With r2SCAN meta-GGA, we obtain for orthorhombic AuP [Imma, orthorhombic] an rms atomic displacement of gold per Cartesian direction at 0 K of 0.039 angstrom and an rms atomic displacement of phosphorus per Cartesian direction at 0 K of 0.046 angstrom.
With r2SCAN+rVV10, we obtain for monoclinic scandium(III) telluride (Sc₂Te₃) [C2/m, monoclinic] an rms atomic displacement of scandium per Cartesian direction at 0 K of 0.050 angstrom and an rms atomic displacement of tellurium per Cartesian direction at 0 K of 0.039 angstrom.
With r2SCAN+rVV10, we obtain for tetragonal Ca₄P₂Te [I4̄2d, tetragonal] an rms atomic displacement of calcium per Cartesian direction at 0 K of 0.054 angstrom, an rms atomic displacement of phosphorus per Cartesian direction at 0 K of 0.055 angstrom and an rms atomic displacement of tellurium per Cartesian direction at 0 K of 0.039 angstrom.
Calculations on hexagonal Ba₃FeRu₂O₉ [P6₃/mmc, hexagonal] with r2SCAN+U yield an rms atomic displacement of barium per Cartesian direction at 0 K of 0.036 angstrom, an rms atomic displacement of iron per Cartesian direction at 0 K of 0.040 angstrom, an rms atomic displacement of ruthenium per Cartesian direction at 0 K of 0.030 angstrom and an rms atomic displacement of oxygen per Cartesian direction at 0 K of 0.058 angstrom.
Calculations on orthorhombic CsErZnTe₃ [Cmcm, orthorhombic] with r2SCAN+rVV10 yield an rms atomic displacement of cesium per Cartesian direction at 0 K of 0.050 angstrom, an rms atomic displacement of erbium per Cartesian direction at 0 K of 0.038 angstrom, an rms atomic displacement of zinc per Cartesian direction at 0 K of 0.051 angstrom and an rms atomic displacement of tellurium per Cartesian direction at 0 K of 0.041 angstrom.
Calculations on trigonal ZnCoTeO₆ [P3̄1c, trigonal] with r2SCAN+U yield an rms atomic displacement of zinc per Cartesian direction at 0 K of 0.044 angstrom, an rms atomic displacement of cobalt per Cartesian direction at 0 K of 0.034 angstrom, an rms atomic displacement of tellurium per Cartesian direction at 0 K of 0.029 angstrom and an rms atomic displacement of oxygen per Cartesian direction at 0 K of 0.052 angstrom.
With r2SCAN meta-GGA, we obtain for monoclinic Nd₄N₂Se₃ [C2/c, monoclinic] an rms atomic displacement of neodymium per Cartesian direction at 0 K of 0.035 angstrom, an rms atomic displacement of nitrogen per Cartesian direction at 0 K of 0.056 angstrom and an rms atomic displacement of selenium per Cartesian direction at 0 K of 0.044 angstrom.
Calculations on MgFeRhO4 [P4122] with r2SCAN+U yield an rms atomic displacement of magnesium per Cartesian direction at 0 K of 0.048 angstrom, an rms atomic displacement of iron per Cartesian direction at 0 K of 0.038 angstrom, an rms atomic displacement of rhodium per Cartesian direction at 0 K of 0.029 angstrom and an rms atomic displacement of oxygen per Cartesian direction at 0 K of 0.051 angstrom.
Calculations on trigonal CaMg₂SbAs [P3m1, trigonal] with r2SCAN+rVV10 yield an rms atomic displacement of calcium per Cartesian direction at 0 K of 0.055 angstrom, an rms atomic displacement of magnesium per Cartesian direction at 0 K of 0.059 angstrom, an rms atomic displacement of antimony per Cartesian direction at 0 K of 0.039 angstrom and an rms atomic displacement of arsenic per Cartesian direction at 0 K of 0.043 angstrom.
With r2SCAN+U, we obtain for tetragonal BaLa₂Cr₂O₇ [I4/mmm, tetragonal] an rms atomic displacement of barium per Cartesian direction at 0 K of 0.033 angstrom, an rms atomic displacement of lanthanum per Cartesian direction at 0 K of 0.032 angstrom, an rms atomic displacement of chromium per Cartesian direction at 0 K of 0.035 angstrom and an rms atomic displacement of oxygen per Cartesian direction at 0 K of 0.058 angstrom.
With r2SCAN meta-GGA, we obtain for Ba6Mg23 [Fm-3m] an rms atomic displacement of barium per Cartesian direction at 0 K of 0.045 angstrom and an rms atomic displacement of magnesium per Cartesian direction at 0 K of 0.068 angstrom.
With r2SCAN+rVV10, we obtain for orthorhombic bismuthyl nitrate (BiO(NO₃)) [Pcca, orthorhombic] an rms atomic displacement of bismuth per Cartesian direction at 0 K of 0.033 angstrom, an rms atomic displacement of nitrogen per Cartesian direction at 0 K of 0.056 angstrom and an rms atomic displacement of oxygen per Cartesian direction at 0 K of 0.070 angstrom.